Compound  Space group  Method  Formation energy [eV/atom]
monoclinic GaAl₄As₂Sb₃  Cm, #8  PBEsol  -0.22